DFT results

When Mg₄Sn₃GeN₈ (space group P1) is calculated with hybrid DFT (HSE06), the theoretical band gap is 2.66 eV.
When Pb₄SSeTe₂ (space group Imma) (under +4.5% shear between [010] and [001]) is calculated with DFT (r2SCAN), the mean nearest-neighbour (NN) spacing is 3.097 Å, the shortest S nearest-neighbour distance is 3.041 Å and the maximum distance from S to its first-shell neighbors is 3.055 Å.
When MoVPt2Te8 (space group P2) is calculated with rev-vdW-DF2, the mean density of states in a window of roughly ±0.4 eV centred on E_F is 0.479 states/eV per atom, the spin polarization near the Fermi level is -1.97 % and the maximum site-projected spin moment is 0.798 μ_B.
We ran DFT (PBEsol) on the Y-Zr-Cu compound Y₂ZrCu₆ (space group P6/mmm) and found that its mean density of states in a window of roughly ±0.2 eV centred on E_F is 0.689 states/eV per atom, its shear modulus (VRH average) is 27.06 GPa, its VRH Young's modulus is 74.51 GPa, its elastic tensor component C11 is 166.6 GPa, its elastic tensor component C12 is 117.9 GPa and its elastic tensor component C13 is 72.44 GPa.
When titanium palladium sulfide (Ti₂PdS₆) (space group P1̄) is calculated with HSE06+D3, the cell volume per atom is 19.2 Å^3/atom.
When niobium tin germanide (Nb₂Sn₃Ge) (space group Fdd2) (under uniaxial strain of -1.2% in the [001] direction) is calculated with r2SCAN+D3(BJ), the mean density of states in a window of roughly ±0.4 eV centred on E_F is 0.484 states/eV per atom.
When nickel iron sulfide (Ni₃FeS₄) (space group I4̄2m) is calculated with MACE-MPA-0 (machine-learned potential), the heat of formation is -0.34 eV atom⁻¹.
We ran DFT (PBEsol) on titanium gold arsenide (TiAu₅As) (space group P4/mmm) and found that its cell volume per atom is 18.1 Å^3/atom.
We ran TPSS on Fe₂S₃ (ferric sulfide) (space group R3̄c) and found that its mean density of states in a window of roughly ±0.2 eV centred on E_F is 0.610 states/eV per atom.
When the Ru-Ir compound Ru₃Ir (space group Immm) (lattice fixed to that of Fe₃Ir) is calculated with TM, the mean density of states in a window of roughly ±0.2 eV centred on E_F is 1.621 states/eV per atom and the mean magnitude of the group velocity on the Fermi surface is 3.409 10⁵ m/s.
We ran PBEsol+DMFT on manganese germanide (Mn₂Ge) (space group P6₃/mmc) (+2.25% isotropic strain within the (0001) plane) and found that its maximum PM-phase persistent d-shell moment is 2.818 μ_B and its largest instantaneous d-shell magnetic moment is 3.150 μ_B.
We ran EAM (force field) on the Ta-Pd compound Ta₃Pd₂ (space group I4/mmm) (remark: without LO-TO splitting) and found that its highest-frequency Γ mode without LO–TO splitting is 160 cm^-1.